Simulation summary

Within ωB97M-V/SMD//B3LYP-D4, the second intermediate in the aqueous cleavage of the In-O bond of In(OH)2(H2O)-OZn(OH)(H2O)2 (a cluster model of an oxide of In, Ga, Zn or Sn, such as IGZO or ITO) by oxalic acid (3 further explicit waters, etchant at 1 mol/L, a path on which the metal first binds the new group; at this point: with the bond whole and a new group other than water on the metal) is found to have a WBI of the In–O bond to the leaving group of 0.42.